formula	system	method	work function [eV]
ScZr2Zn6	(10-10) film, about 13 Å thick ({11-20} on the underlying hexagonal axes)	HISS	4.55
Y5Te	(110) slab, ~13 Å thick, outermost Y replaced by Lu	vdW-DF-cx	2.46